Simulation summary

Crystal, Symmetry, Case, Functional, Remark, Result
CaGe₂PdRh, I4̄m2, "neutral missing palladium atom, relative to the pure elements, supercell of 25 atoms", HSE06, doubtful: it includes the strain energy of another functional's geometry, defect formation energy 1.37 eV
Al₃As₅Ga₅P₃, P3m1, "neutral gallium on the aluminum site (next to 3 As and 1 P), periodic cell with 48 atoms", r2SCAN+D4, -, calculated largest Eg near the Fermi energy 1.341 eV; calculated occupied-unoccupied gap 1.341 eV